First-principles data

amorphous InZnO_x (In/Zn = 1/3), O atom (bonded to 1 In and 3 Zn; 3.08 Å from the defect) at interstitial H (charge +1; as a hydroxyl; nearest metals Zn at 2.3 Å, In at 2.5 Å, In at 2.5 Å, In at 2.7 Å and In at 2.8 Å); LAK on r2SCAN geometries (remark: such values missed their lab check; a learned potential made the glass; the sign means little, as η is near 1); C_Q (e²qQ/h) of ¹⁷O: 1.45 MHz
amorphous indium gallium zinc oxide with an atomic ratio of In:Ga:Zn = 4:1:1, In atom (with a share of the trapped electrons; neighbours O at 2.08, 2.13, 2.27 and 2.44 Å; nearest metal In at 2.90 Å; 1.73 Å from the defect) at an O vacancy (charge 0; the missing O was bonded to 3 In; nearest metals In at 1.7 Å, In at 2.1 Å, In at 2.5 Å, In at 3.1 Å and In at 3.1 Å); r2SCAN (remark: such values missed their lab check, which had only other elements; a learned potential made the glass; it may ionize in a larger cell); ¹¹⁵In C_Q: 224 MHz; η (EFG): 0.36
acac release from surface-bound Al(C₂H₅)(acac) on Al-terminated NiAl(100), with both fragments remaining adsorbed, acac: acetylacetonate; harmonic transition-state theory on rev-vdW-DF2 (remark: this method missed its lab check on barriers; the saddle has no imaginary mode on a rigid slab); log10 of the forward rate constant in s⁻¹ at 200 °C: 3.5; log10 of the forward rate constant in s⁻¹ at 300 °C: 5.3; log10 of the forward rate constant in s⁻¹ at 400 °C: 6.6; log10 of the reverse reaction rate per site in s⁻¹ at unit coverages and 300 °C: 5.4
β-Ga₂O₃ (space group C2/m), missing O atom neighboring O-site S (v_{O}–S_{O}), lowest-energy configuration for each charge state; DD-r2SCAN (remark: the pair may not be bound; its two charges lie on unlike sites or axes; not checked against measurements); ε(+4/+2) − Ev: 1.75 eV; pressure derivative of the (+4/+2) level position above the valence-band maximum: 1 meV/GPa; rate of change with pressure of EC − ET for the (+4/+2) level: 44 meV/GPa
bare Nb(110) surface, reaction CoCp(CO)2 → Co(C5H5)(CO)* + CO* (dissociative adsorption), 1.23 nm² simulation cell; r2SCAN+rVV10; d(Co–C) at the TS (bond cleaved): 2.52 Å; lower bound on the imaginary vibrational wavenumber of the transition state: 118 1/cm
first intermediate in the aqueous cleavage of the Ti-O bond of Ti(OSiH3)2(OH)-OSiH3 (a cluster model of a silicate of Ti) by HF2⁻, 3 further explicit waters, etchant at 1 mol/L, a path on which the metal first binds the new group; at this point: with the bond whole and a new group other than water on the metal; ωB97M-V/SMD//B3LYP-D4; WBI(Ti–O_leaving): 0.87; partial charge on the central Ti from IAO population analysis: 1.50 e; leaving O atom charge (IAO): -0.89 e; Wiberg bond order (WBO) of the new titanium–fluorine bond: 0.65
GaInO₄Zn, oxygen recoil atom, layered, Ga/Zn-ordered structure, axes b < a < c, bonded to 2 Ga and 2 Zn, 182-atom cell at 0 K, kicked about 3° off [010], 33° from pointing at a bonded neighbour, on a line that passes 0.2 Å from the O atom 3.3 Å ahead; r2SCAN molecular dynamics; largest single-atom E_kin excluding the struck atom, following a recoil of 11.9 eV: 1.7 eV; largest single-atom E_kin excluding the struck atom, following a recoil of 14.3 eV: 2.0 eV; largest single-atom E_kin excluding the struck atom, following a recoil of 15.7 eV: 2.1 eV
NTa (space group P6̄m2), freestanding (0001) thin film (t = 1.3 nm), 9 atomic layers, Ta-terminated on both sides, ordered O adlayer of 6.7 atoms/nm² on the top surface, T = 300 K, transport along [112̄0]; RPBE on rescaled r2SCAN geometries (remark: not checked against measurements; a slightly lower magnetic state may exist; for the clean film: functionals differ widely on its moments); ballistic conductance normalized to the clean-film value in the same crystallographic direction: 0.928